| Crystal | Symmetry | Case | Theory | Remark | Result |
|---|---|---|---|---|---|
| step Si2H6* + Br* → SiH3SiH2* + HBr* on TaSi2(10-12) with Si termination | - | - | rev-vdW-DF2 | not checked against measurements; an adsorbate has partly split | reaction energy with each species adsorbed separately 1.09 eV |
| reaction of H2O2 with SiH2(SiH3)2 in water to give H2O and SiH2(SiH3)(OSiH3) | - | in pure water, 1 M undissociated molecules, continuum solvation only | r2SCAN-D4/SMD//B3LYP-D4 | checked against only a few measurements | ΔG_rxn at 25 °C -476.5 kJ/mol |
| ligand-transfer intermediate in the gas-phase reaction InCl3 + AlH3 → InHCl2 + AlH2Cl | - | spin singlet, original and newly formed bonds coexisting | ωB97X-D3(BJ) | - | entropy minus the summed entropies of the isolated reactants, all at 1 bar and 298 K -138.2 J/(mol K); indium–aluminum interatomic distance for the additional bond joining the reactants 2.94 angstrom; In-Al MBO (additional reactant–reactant bond) 0.19; Hirshfeld charge of the first reactant fragment 0.00 e |
| SOCl2 adsorbed on the α-quartz SiO2 (0001) surface (9.7 geminal silanols nm⁻²) | - | adsorbed as the whole molecule, 0.70 per square nanometre | RPBE-D3//r2SCAN+rVV10 | the same calculation in r2SCAN+rVV10 missed its lab check | electronic adsorption energy ΔE_ads, exothermic negative -0.29 eV |
| single Bi atom on a freestanding h-BN monolayer with a tetravacancy made by removing one nitrogen atom and its three nearest neighbours | - | - | r2SCAN+rVV10 | this method missed its lab check | adsorption energy at the most stable site, relative to the isolated atom (positive = bound) 6.46 eV; transition-state energy relative to the isolated atom, for passage through the sheet -6.30 eV; most favorable site energy measured from bulk bismuth -3.92 eV; transition-state energy for passing through the sheet, relative to bulk Bi -3.75 eV; energy of the lowest-energy site referenced to the adatom on the pristine sheet -6.28 eV; relative energy of the pass-through transition state (zero: adatom on pristine sheet) -6.12 eV |
| Al3Y | P6_3/mmc | native aluminum interstitial (Al_i), in an interstitial hole (non-split), lowest formation energy among the sites found | PBEsol + dilute-defect thermodynamics with r2SCAN vibrations | not checked against measurements | log10 of the equilibrium defect concentration per lattice site at 400 °C in the stoichiometric crystal -21.9; lg cd at thermal equilibrium, 400 °C, +0.2 at.% Al off stoichiometry, cd per lattice site -19.7; lg cd at thermal equilibrium, 400 °C, +0.2 at.% Y off stoichiometry, cd per lattice site -25.3 |
| the gas-phase dissociation AlH2(SiMe3) → AlH2 + SiMe3 | - | - | r2SCAN-D4//ωB97X-D3(BJ) | not checked against measurements | bond dissociation energy (BDE) at 0 K 2.67 eV |
| m-phase HfO2(010) film between TiN(001) contacts with 7.5 added oxygen atoms per square nanometer | - | mean line of the regular Hf atoms 3 to 5.5 Å from the metal in the monoclinic HfO2(010) in a stack | LAK ΔSCF on r2SCAN geometries | one small model of the interface; the oxide's binding energies are probably too high | ΔEB(Hf 4f) relative to HfF4 vapor (solid referred to the Fermi level, vapor to the vacuum level) -8.55 eV |
| NH2/OH/NH-terminated amorphous Si2N2O (1.7, 3.4 and 3.4 groups/nm², respectively) | - | methylsilane adsorbed, 1.18 nm² supercell | rev-vdW-DF2//r2SCAN+rVV10 | not checked against measurements; one patch of a glass that a learned potential made; the slab has a lower form | molecular ΔE_ads (negative for binding) -0.35 eV |
| B-substituted wurtzite Al0.75Sc0.25N (8.33% cation-site substitution) | - | cell and ions relaxed to zero stress, single Al32Sc12B4N48 SQS cell | DFT-LDA | the same calculation in HSE06 missed its lab check | calculated band gap (counting any defect levels) 2.1 eV |
| H2O2 adsorbed on the Rh (111) facet | - | - | detailed balance with unit sticking on r2SCAN+rVV10//rev-vdW-DF2 | the same calculation in rev-vdW-DF2 missed its lab check on binding energies; some starts fell apart, so it may be short-lived; the slab's lower magnetic state isn't used | desorption rate constant at 200 °C, log10(k/s⁻¹) 7.4; desorption rate constant at 300 °C, log10(k/s⁻¹) 8.8; desorption rate constant at 400 °C, log10(k/s⁻¹) 9.7 |
| β-Si3N4 | - | germanium–phosphorus complex (Ge_Si–P_Si), charge -1, atom: N with 1 Si at 1.73 Å, 1 P at 1.74 Å and 1 Ge at 1.83 Å, 1.7 Å from the defect | r²SCAN | - | ground-state q_Bader(N) -1.99 e; change in N Bader charge relative to the perfect crystal 0.34 e |
| reaction Al(dmap)(CH3)* → Al(CH3)* + dmap* on Al-terminated θ-CuAl2(001) | - | dmap: 1-dimethylamino-2-propoxide | harmonic transition-state theory on RPBE//rev-vdW-DF2 | the surface itself rearranges | log10 of the forward rate constant in s⁻¹ at 200 °C 2.9; log10 of the forward rate constant in s⁻¹ at 300 °C 4.6; log10 of the forward rate constant in s⁻¹ at 400 °C 5.8; lg(k_rev/s⁻¹) at 300 °C, site-normalised, unit coverages 6.8 |
| rhombohedral LaAlO3 | - | silicon dopant on an aluminum site (Si_Al), charge +1, atom: O with 1 Si at 1.81 Å, 1 Al at 2.00 Å and 4 La at 2.54 to 2.86 Å, 1.8 Å from the defect | r2SCAN ΔSCF | such values missed their lab check | O 1s XPS chemical shift relative to the defect-free host 0.48 eV; O 1s BE shift due to initial-state effects, relative to the perfect lattice 0.48 eV; screening contribution to the O 1s binding-energy shift with respect to the pristine crystal 0.00 eV |
| HfZrO4 | Pc | interstitial O, polar orthorhombic phase, Hf and Zr in alternate (001) planes, charge -1, spin 1/2, about C1 symmetry, nucleus: Zr with 8 O at 2.07 to 2.51 Å, 2.11 Å from the atom with the most spin | r2SCAN on HSE06 geometries | this charge is never the stable one | ⁹¹Zr quadrupole coupling constant CQ -42.0 MHz; spin-up minus spin-down electron count in the atom's Voronoi cell -0.013 electrons |
| H-transfer step from adsorbed CH2OH to the Ir(211) surface, CH2OH* → CHOH* + H* | - | - | RPBE//rev-vdW-DF2 | no saddle, as the path falls straight to the products | barrier along the proposed path, relative to the adsorbed reactant 0.13 eV |
| amorphous InGaZnO4 (cooled at 3 K/ps) | - | O atom (bonded to 2 In and 2 Zn; 2.17 Å from the defect) at interstitial H (charge -1; as H on metal; nearest metals In at 1.8 Å, Zn at 1.9 Å, Zn at 2.1 Å, Zn at 2.3 Å and In at 3.2 Å) | HSE06 on r2SCAN geometries | such values missed their lab check; a learned potential made the glass; usually not the lowest form at this charge; includes a lasting rearrangement of the glass | ¹⁷O quadrupolar coupling constant C_Q 3.30 MHz |
| Zr3Ga5 | Cmcm | r2SCAN-relaxed structure, b < a < c | r2SCAN + SOC + Boltzmann transport with a constant relaxation time | the same calculation in r2SCAN missed its lab check on Hall coefficients for a constant mean free path | ordinary low-field Hall coefficient RH for B ∥ a at 295 K (negative for electrons) 6.68 ×10⁻¹⁰ m³/C; initial slope dρ_H/dB of the ordinary Hall resistivity for B ∥ b at 295 K (negative if electron-like) 4.25 ×10⁻¹⁰ m³/C; ordinary part of the weak-field Hall coefficient at 295 K for H//c (RH < 0 if electron-like) 3.81 ×10⁻¹⁰ m³/C; ordinary Hall effect (OHE) coefficient averaged over orientations at 295 K (weak field, negative for electrons) 4.91 ×10⁻¹⁰ m³/C |
| fourth transition state in the aqueous cleavage of the Ti-O bond of TiF3-OTi(OH)3 (a cluster model of TiO2) by HF2⁻ | - | 3 further explicit waters, etchant at 1 mol/L, a path on which the metal first binds the new group; at this point: Ti-O breaks | ωB97M-V/SMD//B3LYP-D4 | - | WBI of the Ti–O bond to the leaving group 0.03; q_IAO(central Ti) 1.71 e; charge of the departing O atom in the intrinsic atomic orbital basis -0.76 e |
| formation of RhH(SiH3)Cl(PF3) from RhCl(PF3) and SiH4 by gas-phase oxidative addition | - | - | ωB97M-V//ωB97X-D3(BJ) | - | Eckart tunnelling factor for the highest-energy transition state of the triplet pathway at 100 °C 1.1; Eckart tunnelling factor for the highest-energy transition state of the triplet pathway at 200 °C 1.1; Eckart tunnelling factor for the highest-energy transition state of the triplet pathway at 300 °C 1; Eckart tunnelling factor for the highest-energy transition state of the triplet pathway at 400 °C 1 |
| gas-phase reaction Rh(acac)(COD) + Si2H6 → Rh(SiH3)2(acac)(COD) | - | acac: acetylacetonate, cod: 1,5-cyclooctadiene | PBE0-D3(BJ)//ωB97X-D3(BJ) | the same calculation in ωB97M-V missed its lab check on transition metals' reaction enthalpies | ΔrH(298 K) -26.8 kJ/mol |
| amorphous indium gallium zinc oxide with an atomic ratio of In:Ga:Zn = 2:1:1 | - | O atom (bonded to 3 In and 1 Ga at 1.96 to 2.35 Å), defect-free, melt-quenched sample 1 | HSE06 on r2SCAN geometries | such values missed their lab check; a learned potential made the glass | ¹⁷O quadrupolar coupling constant C_Q 3.74 MHz |
| reaction Ru(Me-amd)* → Ru(CH3NC(CH3)NCH2)* + H* on Ru(10-15) | - | Me-amd: N,N'-dimethylacetamidinate | rev-vdW-DF2 | this method missed its lab check | forward barrier Ea,fwd, referenced to the adsorbed reactant 0.59 eV |
| gas-phase reaction HfCl4 + HF → HfFCl3 + HCl | - | - | transition-state theory on ωB97M-V//PBE0-D3(BJ) | not checked against measurements; the reactants first form a complex; the barrier from the reactants' complex may be much higher | log10 of the reaction frequency per molecule (s⁻¹) in 100 Pa of co-reactant at 200 °C 3.2; log10 of the reaction frequency per molecule (s⁻¹) in 100 Pa of co-reactant at 300 °C 3.3; log10 of the reaction frequency per molecule (s⁻¹) in 100 Pa of co-reactant at 400 °C 3.3 |
| gas-phase dissociation GeCl4(NMe3) → GeCl3(NMe3) + Cl | - | - | PBE0-D3(BJ)//ωB97X-D3(BJ) | not checked against measurements | bond dissociation energy (BDE) at 0 K 3.16 eV |
| gaseous 2,3-dimethyl-1,3-butadiene (dmbd) | - | C atom (bonded to 2 H and C; one of 2 alike), isolated molecule | RPBE ΔSCF on r2SCAN+rVV10 geometries | - | C 1s core ionization energy (vacuum-level reference, calibrated using one measured peak) 289.60 eV; XPS chemical shift of C 1s vs. C bonded to 4 H in CH4(g) -1.24 eV |
| clean (010) face of orthorhombic NiSi (Pnma, shortest axis b) | - | O atom (bonded to 2 Si of the surface; one of 2 alike) of reacted O2 (split into 2 × O (on Si)), adsorbate coverage of 0.89 per nm² | r2SCAN ΔSCF on r2SCAN+rVV10 geometries | not checked against measurements; the thin slab distorts; the surface is metastable, as it has a lower form; other products may be lower | O 1s BE shift from O with 2 bonded H neighbors in H2O vapor (WF of the adsorbate-free surface added) -4.78 eV; initial-state contribution to ΔCEBE(O 1s) w.r.t. O bonded to 2 H in an isolated H2O molecule, with the work function φ of the adsorbate-free slab added 0.51 eV; screening contribution ΔE_scr to the O 1s XPS shift from O with 2 H nearest neighbours in H2O vapour, after adding the surface's pre-adsorption work function -5.29 eV |
| reaction RhH(CO)(g) + e⁻ → RhH⁻(g) + CO(g) | - | - | B2GP-PLYP-D3(BJ)//ωB97X-D3(BJ) | not checked against measurements; spin-contaminated | minimum energy thermochemically required for the reaction at 0 K 1.69 eV |
| interstitial O in amorphous Ga-Zn oxide (Ga:Zn = 1:5) | - | at a site where it rests at charge 0 as a peroxide ion, with O bonded to Zn at 2.03 Å, Zn at 2.04 Å, Zn at 2.06 Å, and O bonded to Zn at 1.93 Å, Zn at 2.10 Å | r²SCAN | a learned potential made the glass; not checked against measurements, and a related check on crystals missed; a single hole may be bound too weakly; one site in one model | effective correlation energy U 0.14 eV |
| (111)-oriented bixbyite-phase Y2O3 with HF adsorbed on its previously bare surface at an areal density of 9.3 nm⁻² | - | 1.94 nm² surface cell | r2SCAN+rVV10 | a rebuilt layer, which a real surface needn't reach | Q_Bader (mean, before modification) of surface O that ends up bonded to 1 added H -1.46 e; mean net atomic charge (Bader) after modification, surface O with 1 added H neighbours -1.37 e; initial mean bond distance to back-bonded Y neighbours, intact bonds, for surface O that takes up 1 added H 2.227 angstrom; post-modification average O–Y back-bond distance (unbroken bonds) at surface O sites with 1 added H 2.387 angstrom |
| gaseous SiHFClI | - | name: chlorofluoroiodosilane | ωB97M-V without VV10//ωB97X-D3(BJ) | not checked against measurements | isotropic static electronic polarizability 10.7 Å3 |
| splitting of Si(OSiH3)2(SiH3)-SiH3 (a cluster standing in for silicon buried under its native oxide film) at its Si-Si bond by HF2⁻ dissolved in water | - | 3 additional explicit H₂O, etchant at 1 mol L⁻¹, associative reaction path | PBE0-D3(BJ)/SMD//B3LYP-D4 | this method missed its lab check | Gibbs free energy of association of the separated reactants into the reactant complex at 25 °C 33.2 kJ/mol; ΔG of TS1 for Si-F bond formation at 25 °C with respect to the separate reactants 47.2 kJ/mol; G(first intermediate, adduct) − G(separated reactants) at 25 °C 45.9 kJ/mol; ΔG_TS2 (Si-Si breaking, T = 25 °C, relative to the free reactants) 66.9 kJ/mol; G_rel of intermediate 2 after bond scission and attachment of a new group to the center (25 °C, reference: separated reactants) 53.8 kJ/mol; ΔG‡ of TS3 (step with 2 H transfers) with respect to the separated reactants at 25 °C 66.6 kJ/mol |